First-principles data

Task: estimate the optB88-vdW on rev-vdW-DF2 geometries result for an ordered monolayer of the carboxylic acid C7H5F9O2 (R-COOH → RCOO* + ½ H2, R = 1H,1H,2H,2H-perfluorohexyl) on bare Mo(110) (2.38 molecules per nm², 1 per cell) (remark: not checked against measurements; noisy by about 0.05 eV).
Answer: Φ_bare 4.85 eV

Task: estimate the optB88-vdW on rev-vdW-DF2 geometries result for an ordered monolayer of the amine C8H19N (R-NH2 → RNH2*, R = octyl) on bare (100)-oriented TiC surface (coverage 4.29 molecules nm⁻², 2 per surface cell) (remark: not checked against measurements; noisy by about 0.05 eV).
Answer: Φ_bare 4.70 eV

Q: What does optB88-vdW on rev-vdW-DF2 geometries give for an ordered monolayer of the sulfonic acid C8H18O3S (R-SO3H → RSO3* + ½ H2, R = octyl) on pristine (111) facet of Al (coverage 4.84 molecules nm⁻², 1 per surface cell) (remark: not checked against measurements; noisy by about 0.05 eV)?
A: The Φ_bare is 4.26 eV.

Task: estimate the optB88-vdW on rev-vdW-DF2 geometries result for an ordered monolayer of the phosphonic acid C10H6F17O3P (R-PO(OH)2 → RPO3H* + ½ H2, R = 1H,1H,2H,2H-perfluorodecyl) on pristine (111) facet of Pd (coverage 3.81 molecules nm⁻², 1 per surface cell) (remark: not checked against measurements; r2SCAN+rVV10's magnetism here may be an artefact; noisy by about 0.05 eV).
Answer: Φ_bare 5.58 eV